r2SCAN+rVV10 gives Ca3Te2S [C2/c] a r2SCAN-BTE κl ∥ a at 300 K of 2.26 W/m-K, a BTE-calculated b-direction phonon thermal conductivity κph at 300 K in r2SCAN of 2.02 W/m-K, a r2SCAN BTE lattice thermal conductivity along c at 300 K of 2.41 W/m-K, a Λ50 at 300 K (phonon BTE, r2SCAN) of 52.0 nm, an average lattice thermal conductivity κL at 300 K without isotope scattering (Boltzmann transport equation, r2SCAN) of 2.20 W/m-K and a 4ph scattering rate Γ_4ph normalised by the total rate for heat-carrying modes at 300 K (BTE with r2SCAN force constants) of 18.7 %.

r2SCAN+rVV10 gives CuGaS4Sn [I-4] a r2SCAN-BTE κl ∥ a at 300 K of 8.94 W/m-K, a BTE-calculated b-direction phonon thermal conductivity κph at 300 K in r2SCAN of 8.94 W/m-K, a r2SCAN BTE lattice thermal conductivity along c at 300 K of 11.93 W/m-K, a Λ50 at 300 K (phonon BTE, r2SCAN) of 133.7 nm, an average lattice thermal conductivity κL at 300 K without isotope scattering (Boltzmann transport equation, r2SCAN) of 10.21 W/m-K and a 4ph scattering rate Γ_4ph normalised by the total rate for heat-carrying modes at 300 K (BTE with r2SCAN force constants) of 15.8 %.

r²SCAN gives Tb2Te3 [Fddd] a r2SCAN-BTE κl ∥ a at 300 K of 2.07 W/m-K, a BTE-calculated b-direction phonon thermal conductivity κph at 300 K in r2SCAN of 2.29 W/m-K, a r2SCAN BTE lattice thermal conductivity along c at 300 K of 2.09 W/m-K, a Λ50 at 300 K (phonon BTE, r2SCAN) of 70.6 nm, an average lattice thermal conductivity κL at 300 K without isotope scattering (Boltzmann transport equation, r2SCAN) of 2.16 W/m-K and a 4ph scattering rate Γ_4ph normalised by the total rate for heat-carrying modes at 300 K (BTE with r2SCAN force constants) of 5.3 %.

r2SCAN+rVV10 predicts that CdMgP4Si2 [I-4] has a r2SCAN-BTE κl ∥ a at 300 K of 14.10 W/m-K, a BTE-calculated b-direction phonon thermal conductivity κph at 300 K in r2SCAN of 14.10 W/m-K, a r2SCAN BTE lattice thermal conductivity along c at 300 K of 12.52 W/m-K, a Λ50 at 300 K (phonon BTE, r2SCAN) of 283.4 nm, an average lattice thermal conductivity κL at 300 K without isotope scattering (Boltzmann transport equation, r2SCAN) of 13.95 W/m-K and a 4ph scattering rate Γ_4ph normalised by the total rate for heat-carrying modes at 300 K (BTE with r2SCAN force constants) of 7.4 %.

r2SCAN+rVV10 predicts that AlCdInSe4 [I-4] has a r2SCAN-BTE κl ∥ a at 300 K of 3.83 W/m-K, a BTE-calculated b-direction phonon thermal conductivity κph at 300 K in r2SCAN of 3.83 W/m-K, a r2SCAN BTE lattice thermal conductivity along c at 300 K of 4.81 W/m-K, a Λ50 at 300 K (phonon BTE, r2SCAN) of 85.6 nm, an average lattice thermal conductivity κL at 300 K without isotope scattering (Boltzmann transport equation, r2SCAN) of 4.22 W/m-K and a 4ph scattering rate Γ_4ph normalised by the total rate for heat-carrying modes at 300 K (BTE with r2SCAN force constants) of 11.5 %.

r²SCAN gives CuI5Y4 [C2/m] (remark: without scattering by electrons; metallic, and in good metals electrons carry most of the heat; the lattice part leaves out scattering by electrons, so may be too high) a r2SCAN-BTE κl ∥ a at 300 K of 0.76 W/m-K, a BTE-calculated b-direction phonon thermal conductivity κph at 300 K in r2SCAN of 1.97 W/m-K, a r2SCAN BTE lattice thermal conductivity along c at 300 K of 0.61 W/m-K, an average lattice thermal conductivity κL at 300 K without isotope scattering (Boltzmann transport equation, r2SCAN) of 1.11 W/m-K and a lattice thermal conductivity along the most conductive direction at 300 K (BTE, r2SCAN) of 1.97 W/m-K.

r²SCAN gives K2Te2 [P63/mmc] a r2SCAN-BTE κl ∥ a at 300 K of 0.64 W/m-K, a BTE-calculated b-direction phonon thermal conductivity κph at 300 K in r2SCAN of 0.64 W/m-K, a r2SCAN BTE lattice thermal conductivity along c at 300 K of 0.40 W/m-K, a Λ50 at 300 K (phonon BTE, r2SCAN) of 8.2 nm, an average lattice thermal conductivity κL at 300 K without isotope scattering (Boltzmann transport equation, r2SCAN) of 0.56 W/m-K and a 4ph scattering rate Γ_4ph normalised by the total rate for heat-carrying modes at 300 K (BTE with r2SCAN force constants) of 14.6 %.

r²SCAN gives Al2S5Zn2 [P21] a r2SCAN-BTE κl ∥ a at 300 K of 8.44 W/m-K, a BTE-calculated b-direction phonon thermal conductivity κph at 300 K in r2SCAN of 10.48 W/m-K, a r2SCAN BTE lattice thermal conductivity along c at 300 K of 7.63 W/m-K, a Λ50 at 300 K (phonon BTE, r2SCAN) of 204.6 nm, an average lattice thermal conductivity κL at 300 K without isotope scattering (Boltzmann transport equation, r2SCAN) of 8.99 W/m-K and a 4ph scattering rate Γ_4ph normalised by the total rate for heat-carrying modes at 300 K (BTE with r2SCAN force constants) of 6.9 %.